First-principles data

H loss from adsorbed HCOOH to give HCOO* and H* on Ru(10-15) after preadsorption of 1.8 C5H5 per nm², slab area 1.69 × 10⁻¹⁴ cm² per cell by RPBE//rev-vdW-DF2 => E_a from the adsorbed reactant 0.36 eV, activation barrier for the back reaction starting from separately adsorbed products 1.78 eV
AlMo3 (space group Pm-3n, no. 223), osmium at the molybdenum position by optB86b-vdW on r2SCAN geometries (remark: not checked against measurements) => dissolution energy of Os with elemental bulk Os and Mo as reference states 0.26 eV
HfZrO4 (space group P21), Re on Hf's site, an ordered alloy by r2SCAN => Bader charge on Re for defect charge state q = +3 3.08 e, Bader charge on Re for defect charge state q = +2 2.84 e, Bader charge on Re for defect charge state q = +1 2.59 e, Bader charge on Re for defect charge state q = 0 2.27 e, Bader charge on Re for defect charge state q = -1 1.87 e, Bader charge on Re for defect charge state q = -3 1.08 e
4H-SiC (space group P63mc), Cl on C's site next to Ti on Si's site, 4H polytype, charge 0, spin 1/2, on the quasi-cubic site of C and the quasi-cubic site of Si, about Cs symmetry, nucleus: Cl with 2 Si at 2.22 to 2.24 Å and 1 Ti at 2.41 Å, part of the defect, 2.41 Å from the atom with the most spin by HSE06 (remark: the ground state is unsure) => eQV_zz/h for ³⁵Cl 20.1 MHz, asymmetry parameter of the electric-field-gradient (EFG) tensor 0.66, atomic spin population (Voronoi partitioning) 0.026 electrons, s-projected spin magnetization within the atom's PAW sphere -0.001 electrons, p-projected spin magnetization within the atom's PAW sphere -0.009 electrons, d contribution to the site's PAW-sphere spin magnetisation 0.010 electrons
m-zirconia, gallium at the zirconium position adjacent to hafnium at the zirconium position, charge 0, spin 1/2, about C1 symmetry, nucleus: Hf with 7 O at 2.04 to 2.27 Å, part of the defect, 5.76 Å from the atom with the most spin by DD-PBE0 on HSE06 geometries (remark: a lower, rearranged state exists) => atomic spin population (Voronoi partitioning) 0.000 electrons
β-Si3N4(0001) carrying 6.0 nm⁻² NH2 and 6.0 nm⁻² NH, NH2-to-F exchanged at 4.0 nm⁻², one impact of a neutral 25 eV Ar atom, at normal incidence, lateral offsets 1.43 Å from F (0.2 Å down from the top) and 1.64 Å from H (0.8 Å down from the top), surface at 0 K by r2SCAN molecular dynamics (remark: one trajectory, not a mean) => maximum depth d_max of Ar below the topmost host atom (negative above it) 0.52 angstrom, smallest projectile–F internuclear distance during the collision 1.84 angstrom, smallest projectile–H internuclear distance during the collision 1.88 angstrom, smallest projectile–N internuclear distance during the collision 1.80 angstrom, smallest projectile–Si internuclear distance during the collision 1.82 angstrom, maximum Si recoil energy in the slab 2.92 eV
H loss from adsorbed CH3OH to give CH3O* and H* on Rh(211) after preadsorption of 1.7 C5H5 per nm², slab area 1.78 × 10⁻¹⁴ cm² per cell by r2SCAN+rVV10//rev-vdW-DF2 (remark: not checked against measurements; the search may have missed a lower arrangement of the layer; the slab's lower magnetic state isn't used) => reaction energy with each species adsorbed separately -0.71 eV
otherwise adsorbate-free InN(11-20) surface, reaction H* + H* → H2(g) (recombinative desorption) at two bonded surface atoms (In-H and N-H), slab model with a 1.40 nm² lateral cell by r2SCAN+rVV10 => change in activation barrier due to zero-point energy -0.13 eV, zero-point vibrational energy (ZPVE) correction to the reaction energy for forming the separated products -0.19 eV
exchange reaction RuHCl(CO)3(g) + SiH4(g) → RuH2(CO)3(g) + SiH3Cl(g) by transition-state theory with Eckart tunneling on ωB97M-V//ωB97X-D3(BJ) (remark: not checked against measurements; overstated, as the saddle lies below the reactants) => log10 of the per-collision reaction probability at 100 °C in the high-pressure limit -5.4, log10 of the per-collision reaction probability at 200 °C in the high-pressure limit -5.2, log10 of the per-collision reaction probability at 300 °C in the high-pressure limit -5.1, log10 of the per-collision reaction probability at 400 °C in the high-pressure limit -5.0
W(NtBu)2(NMe2)2 adsorbed on fluorinated bixbyite Y2O3(111), with 3.1 bridging F per nm², non-dissociative adsorption, θ = 0.52 nm⁻² by r2SCAN+rVV10 in VASP (remark: not checked against measurements) => ΔE_ads (negative means binding) -2.31 eV
theta-alumina, interstitial hydrogen atom adjacent to an interstitial hydrogen atom, charge -1, spin 1/2, about C1 symmetry, nucleus: O with 3 Al at 1.76 to 1.83 Å, 2.53 Å from the atom with the most spin by HSE06 (remark: this charge is never the stable one) => ¹⁷O A-tensor eigenvalue of smallest magnitude -24.5 MHz, ¹⁷O A-tensor eigenvalue of intermediate magnitude -24.6 MHz, ¹⁷O HFC principal value A_ii (greatest in magnitude) -43.7 MHz, core correction A_1c to the ¹⁷O Fermi-contact hyperfine coupling 4.52 MHz
α-cristobalite SiO2(101) with 4.9 Q³ silanols/nm², N atom (in CH6AlN2; bonded to 2 H and N, and to Si of the surface) of the adsorbed product of the step O-AlMe2* + N2H4 → O-AlMe(NHNH2)* + CH4 (earlier: AlMe3 monomer binds at O-H and loses Me as CH4), coverage = 0.61/nm2 by PBEsol ΔSCF on r2SCAN+rVV10 geometries (remark: not checked against measurements; the product may have lower forms) => ΔE_B(N 1s) relative to N coordinated by 2 H and one N in N2H4 gas 1.14 eV
aqueous Y(OH)2(H2O)-OY(OH)2(H2O) + HF + H3O⁺ reaction (Y–O cleavage, Y2O3 cluster model), 1 M preassembled etchant plus 3 more explicit water molecules, initial binding of the incoming ligand at the metal, not the lowest channel identified by LC-ωPBE-D3(BJ)/SMD//B3LYP-D4 (remark: this method missed its lab check; the metal has fewer neighbors than in many solids, so may react far more easily than its film; the metal may hold too few waters; ωB97M-V's barriers on metals are below measured ones; forms with a further bridge, which can be much lower, were left out) => largest free energy barrier at 25 °C measured from the reactants or any preceding minimum 42.3 kJ/mol
hydroxylated hexagonal La2O3(0001) at a coverage of 10.0 OH per nm², reaction O-H* + O-Ta(NMe2)4* → (O)2Ta(NMe2)3* + HNMe2 (later ligand exchange; following O-H* + Ta(NMe2)5 → O-Ta(NMe2)4* + HNMe2; the grafted Ta is bonded to one O of the surface), slab model with a 1.20 nm² lateral cell by rev-vdW-DF2//r2SCAN+rVV10 (remark: r2SCAN+rVV10 missed its lab check on barriers) => activation barrier 0.30 eV, activation energy of the reverse step, largest rise from a minimum to a saddle 0.24 eV
Br-doped 2H-MoSe2 (P63/mmc) with 2.08% of Se sites substituted (6.7×10²⁰ cm⁻³), layered bulk, neutral dopants in a periodic supercell, undoped r2SCAN+rVV10 lattice parameters, without SOC by r2SCAN on r2SCAN+rVV10 geometries (remark: not checked against measurements; one dopant per cell can't show mixed charge states) => number of conduction electrons per impurity atom 1
corundum-type gallium oxide, phosphorus at the oxygen position, charge state +5, off-site P (interstitial–vacancy-like), free-carrier scattering neglected, defect concentration 1×10²⁰ cm⁻³, directionally averaged by r2SCAN + T-matrix and Boltzmann transport (remark: this method missed its lab check on dopants that give free carriers; the defect's scattering is probably a little low) => lattice thermal conductivity at room temperature with defect scattering from force-constant changes only 10.2 W/(m·K)
indium gallium zinc oxide (ZnInGaO4) (space group R3m, no. 160), beryllium at the gallium position, ordered structure, charge state +1, phonon-carrier scattering neglected, defect concentration 1×10²⁰ cm⁻³, directionally averaged by r2SCAN + T-matrix and Boltzmann transport (remark: this method missed its lab check on dopants that give free carriers; the real, disordered material conducts heat much less well) => LTC at room temperature with the defect modelled solely by its mass difference ΔM 23.2 W/(m·K)
face-centered cubic aluminum, aluminum-vacancy-assisted migration of aluminum-site gold, path: the lowest for long-range travel by r2SCAN (remark: a rival form or path lies close; the same calculation in PBEsol missed its lab check) => ΔP_min, lowest principal value of the transition-state elastic dipole tensor less the orientational average of the ground-state one (P > 0 for expansion) 0.6 eV, middle principal value of the elastic dipole difference between the transition state and the orientational average of the ground state, positive for expansion 1.2 eV, maximum eigenvalue of the elastic dipole difference P_saddle − ⟨P_gs⟩, with ⟨ ⟩ the average over orientations (positive = expansive) 5.5 eV
amorphous HfO2 with a surface OH density of 6.7 nm⁻², band of the O-H stretch of OH bonded to Hf (one mode per cell) at the reacting site before the step O-H* + SiMe3(NMe2) → O-SiMe3* + HNMe2, computational cell 1.2 nm² in area by rev-vdW-DF2 (remark: not checked against measurements; one small patch, and a learned potential made the glass) => integrated IR absorption intensity per cell, polarised along the surface normal 0.5 km/mol
the gas-phase ion-pair formation e⁻ + CoCp(CO)(SMe2) → CoCp(CO)⁻ + Me2S⁺ + e⁻ by r2SCAN-D4//ωB97X-D3(BJ) (remark: not checked against measurements; the double hybrid and the other functionals disagree; a ground state's spin is unsure) => 0 K thermochemical threshold energy 8.44 eV
a-Si:H with C_H = 10 at.% (simulation cell: H12Si108), reaction Si-Si + HCl → Si-Cl + H-Si of one molecule with one Si-Si bond, 2 typical bonds, averaged by rev-vdW-DF2 on r2SCAN+rVV10 geometries (remark: barely checked against measurements; a learned potential made the glass; probably about 0.2 eV too low, to judge by coupled cluster on molecules; many such bonds gave no path; the molecule may have easier ways to react; at some sites the attacked bond doesn't fully break) => E_act with respect to the molecule's most favorable state next to the bond 0.11 eV
amorphous GaZnO_x (Ga/Zn = 1/1), O atom (bonded to 2 Ga and 1 Zn; 3.00 Å from the defect) at an O vacancy (charge 0; the missing O was bonded to 2 Ga and 1 Zn; nearest metals Ga at 1.5 Å, Ga at 1.7 Å, Ga at 3.5 Å, Ga at 3.6 Å and Zn at 3.6 Å) by r2SCAN (remark: not checked against measurements; a learned potential made the glass; includes a lasting rearrangement of the glass; with the core hole its sign may differ) => O 1s binding energy shift in the initial-state approximation, relative to the O mean in the pristine film 0.24 eV, initial-state O 1s core-level shift (CLS) from the same atom's binding energy in the pristine structure -0.12 eV
amorphous InZnO_x (In/Zn = 5/1), O atom (of a hydroxyl; neighbours In at 2.17 Å (which has 6 O), In at 2.25 Å (6 O), In at 2.25 Å (5 O); H at 0.987 Å; 0.99 Å from the defect) at interstitial H (charge +1; as a hydroxyl; nearest metals In at 2.6 Å, In at 2.7 Å, In at 2.7 Å, In at 2.8 Å and In at 2.8 Å), broadened by 1 eV, energy scale aligned to the experimental peak of ZnO by r2SCAN with a full core hole (remark: not checked against measurements; a learned potential made the glass) => O K-edge absorption cross section at the 1st of 2 peaks 1.22 Mb, σ_peak (O K-edge, 2nd of 2 peaks) 1.30 Mb
Si3Ge (P-4m2) with O on 2.08% of the Si sites (7.5×10²⁰ cm⁻³), ordered alloy, periodic array of neutral dopants, site beside 2 Si and 2 Ge, at the undoped r2SCAN lattice, site symmetry mm2, no spin-orbit coupling by r2SCAN (remark: not checked against measurements) => ratio of doped to pristine conduction band velocity where E_F would lie with one electron per dopant, corrected for the array's zone folding 0.90, Bloch spectral weight of the unfolded CB where E_F would lie if each dopant donated one electron 84 %, O-derived fraction of the conduction band (CB) at the nominal Fermi level for one electron per impurity 1.4 %, contribution of the replaced host atom to the conduction band before doping, at the Fermi level for one electron per dopant 1.5 %